Computed values

compound	method	remark	computed dielectric film band gap (E$_{g}$) [eV]
Sc$_{0.8}$In$_{0.2}$O$_{1.5}$ gate dielectric on 4H-SiC	dielectric-dependent PBE0	a learned potential made the glass	4.99
amorphous Ga0.8Ge0.2O1.6 on GaN	dielectric-dependent PBE0	a learned potential made the glass	4.82
Ti$_{0.8}$Ga$_{0.2}$O$_{1.9}$ gate dielectric on 4H-SiC	dielectric-dependent PBE0	a learned potential made the glass	4.83
Al$_{0.6}$Hf$_{0.4}$O$_{1.7}$ gate dielectric on 4H-SiC	dielectric-dependent PBE0	a learned potential made the glass	6.81
amorphous La2Si2O7 on GaN	dielectric-dependent PBE0	a learned potential made the glass	6.75
Al$_{0.9}$Y$_{0.1}$O$_{1.5}$ gate dielectric on GaN	dielectric-dependent PBE0	a learned potential made the glass	7.05
Al$_{0.6}$Hf$_{0.4}$O$_{1.46}$N$_{0.16}$ gate dielectric on 4H-SiC	dielectric-dependent PBE0	a learned potential made the glass	6.11
Ba$_{0.7}$La$_{0.3}$O$_{1.15}$ gate dielectric on 4H-SiC	dielectric-dependent PBE0	a learned potential made the glass	4.19
amorphous Ta0.7Si0.3O2.35 on 4H-SiC	dielectric-dependent PBE0	a learned potential made the glass	6.19
Ta$_{0.7}$Al$_{0.3}$O$_{2.2}$ gate dielectric on 4H-SiC	dielectric-dependent PBE0	a learned potential made the glass	6.09
amorphous Si0.7Sn0.3O2 on 4H-SiC	dielectric-dependent PBE0	a learned potential made the glass	6.85
amorphous Ta0.5Tm0.5O1.71N0.19 on 4H-SiC	dielectric-dependent PBE0	a learned potential made the glass; 4f levels left out	5.03
Al$_{0.5}$Be$_{0.5}$O$_{1.07}$N$_{0.12}$ gate dielectric on GaN	dielectric-dependent PBE0	a learned potential made the glass	7.03
Ca$_{0.5}$La$_{0.5}$O$_{1.07}$N$_{0.12}$ gate dielectric on 4H-SiC	dielectric-dependent PBE0	a learned potential made the glass	3.52
Al$_{0.8}$Ti$_{0.2}$O$_{1.6}$ gate dielectric on GaN	dielectric-dependent PBE0	a learned potential made the glass	6.31
Si$_{0.6}$Zn$_{0.4}$O$_{1.6}$ gate dielectric on 4H-SiC	dielectric-dependent PBE0	a learned potential made the glass	7.02